Calculated properties

Calculations on a Cl atom (bonded to Al of the surface) of reacted SiHCl3 (split into Cl2H2OSi (with OH from the slab, with no bond to the surface) and Cl (on Al)) on amorphous Al2O3 with a surface OH density of 7.2 nm⁻² (surface coverage 0.90 nm⁻²) with PBEsol ΔSCF on r2SCAN+rVV10 geometries (remark: its lab check passed, but had no case like this; one small patch, and a learned potential made the glass; the surface is metastable, as it has a lower form; other products may be lower) yield a binding energy Eb of the chlorine 2p3/2 level with respect to the vacuum level of the surface without adsorbates (calibrated to one measured line) of 203.41 eV.
Calculations on a Cl atom (bonded to Zr; one of 4 alike) of intact adsorbed ZrCl4 on amorphous SiO2 with a surface OH density of 4.1 nm⁻² (surface coverage 0.69 nm⁻²) with r2SCAN ΔSCF on r2SCAN+rVV10 geometries (remark: its lab check passed, but had no case like this; one small patch, and a learned potential made the glass; the surface is metastable, as it has a lower form) yield a binding energy Eb of the chlorine 2p3/2 level with respect to the vacuum level of the surface without adsorbates (calibrated to one measured line) of 204.09 eV.
With HSE06 ΔSCF on r2SCAN+rVV10 geometries, we obtain for a Cl atom (bonded to Ta, and to Hf of the surface; Cl-Ta 2.48 Å, Cl-surface Hf 2.62 Å) of intact adsorbed TaCl5 on hydroxylated m-HfO2(-111) slab with 2.3 singly coordinated and 2.3 bridge-bonded OH groups per nm² of surface (surface coverage 0.76 nm⁻²) (remark: its lab check passed, but had no case like this; a bond of the surface opens) a binding energy Eb of the chlorine 2p3/2 level with respect to the vacuum level of the surface without adsorbates (calibrated to one measured line) of 204.28 eV.
With r2SCAN ΔSCF on r2SCAN+rVV10 geometries, we obtain for a Cl atom (bonded to Ru of the surface) of reacted Cl2 (split into 2 × Cl (on Ru)) on Ru(0001) slab with H adatoms in threefold fcc sites at full monolayer coverage (surface coverage 0.99 nm⁻²) (remark: other products may be lower) a BE(Cl 2p3/2) relative to the Fermi edge with single-line experimental calibration of 196.43 eV.
With RPBE ΔSCF on r2SCAN+rVV10 geometries, we obtain for a Cl atom (in ClMoO2; bonded to Mo) of reacted MoO2Cl2 (split into ClMo (on Mo), 2 × O (on Mo) and Cl (on Mo)) on adsorbate-free Mo (110) facet (surface coverage 0.89 nm⁻²) (remark: its lab check passed, but had no case like this; other products may be lower; a charge-transfer final state, so the main line may lie higher) a BE(Cl 2p3/2) relative to the Fermi edge with single-line experimental calibration of 197.85 eV.